{"formula": "AuSb2S2", "sg": "P21/m", "case": "electrons", "xc": "r²SCAN + SOC", "remark": "The undoped crystal's own electrons and holes change the coefficient by 10 μV/K or more up to 10²¹ per cm³ at 300 K, up to 10²¹ at 600 K and up to 10²¹ at 900 K, and the second set's often at heavier doping and lower temperature too. Those values, of which some even have their sign reversed, hang on the overlap, and on giving electrons and holes the same relaxation time. r2SCAN can close a real gap. HSE06 gives these bands no gap", "thermopower at 600 K for a doping level of 1e+18 cm⁻³ [uV/K]": 4, "thermopower at 600 K for a doping level of 1e+19 cm⁻³ [uV/K]": 4, "thermopower at 600 K for a doping level of 1e+20 cm⁻³ [uV/K]": 4, "thermopower at 600 K for a doping level of 1e+21 cm⁻³ [uV/K]": 2}
{"formula": "monoclinic Ba5Bi2O10", "sg": "Cc", "case": "hole carriers", "xc": "r²SCAN + SOC", "remark": "The holes are so heavy that they may hop rather than move in bands, which the calculation assumes", "thermopower at 600 K for a doping level of 1e+18 cm⁻³ [uV/K]": 840, "thermopower at 600 K for a doping level of 1e+19 cm⁻³ [uV/K]": 641, "thermopower at 600 K for a doping level of 1e+20 cm⁻³ [uV/K]": 443, "thermopower at 600 K for a doping level of 1e+21 cm⁻³ [uV/K]": 249}
{"formula": "monoclinic GeSiS3", "sg": "P2_1/c", "case": "electrons in the conduction band", "xc": "HSE06 + SOC", "thermopower at 600 K for a doping level of 1e+21 cm⁻³ [uV/K]": -43}
{"formula": "tetragonal Na2PdH4", "sg": "I4/mmm", "case": "hole carriers", "xc": "HSE06 + SOC", "thermopower at 600 K for a doping level of 1e+18 cm⁻³ [uV/K]": 781, "thermopower at 600 K for a doping level of 1e+19 cm⁻³ [uV/K]": 583, "thermopower at 600 K for a doping level of 1e+20 cm⁻³ [uV/K]": 386, "thermopower at 600 K for a doping level of 1e+21 cm⁻³ [uV/K]": 198}
{"formula": "monoclinic TaSe3", "sg": "P2_1/m", "case": "electrons in the conduction band", "xc": "HSE06 + SOC", "thermopower at 600 K for a doping level of 1e+18 cm⁻³ [uV/K]": 18}
{"formula": "tetragonal SrSnP", "sg": "P4/nmm", "case": "hole carriers", "xc": "HSE06 + SOC", "thermopower at 600 K for a doping level of 1e+18 cm⁻³ [uV/K]": -4, "thermopower at 600 K for a doping level of 1e+19 cm⁻³ [uV/K]": -4}
{"formula": "monoclinic Sn5Se7", "sg": "C2/m", "case": "electrons in the conduction band", "xc": "HSE06 + SOC", "thermopower at 600 K for a doping level of 1e+18 cm⁻³ [uV/K]": 2, "thermopower at 600 K for a doping level of 1e+19 cm⁻³ [uV/K]": 1, "thermopower at 600 K for a doping level of 1e+20 cm⁻³ [uV/K]": -6}
{"formula": "monoclinic ordered SnTe0.2Se0.8", "sg": "C2/m", "case": "electrons in the conduction band", "xc": "r²SCAN + SOC", "remark": "The undoped crystal's own electrons and holes change the coefficient by 10 μV/K or more up to 10¹⁸ per cm³ at 300 K, up to 10¹⁹ at 600 K and up to 10²⁰ at 900 K, and the second set's often at heavier doping and lower temperature too. Those values hang on the gap, and on giving electrons and holes the same relaxation time. r2SCAN usually makes a gap too narrow. HSE06 gives these bands a gap of 0.14 eV", "thermopower at 600 K for a doping level of 1e+21 cm⁻³ [uV/K]": -65}